formula, system, theory, remark, electric quadrupole coupling constant C_Q of the O-17 nucleus [MHz]
melt-quenched amorphous InGaZnO₄ (quench rate 270 K/ps), "O atom (bonded to 3 Ga; 3.73 Å from the defect) at interstitial H (charge +1; as a hydroxyl; nearest metals Ga at 2.5 Å, Ga at 2.6 Å, Ga at 2.7 Å, In at 2.8 Å and Zn at 2.8 Å)", LAK on r2SCAN geometries, such values missed their lab check; a learned potential made the glass, 5.24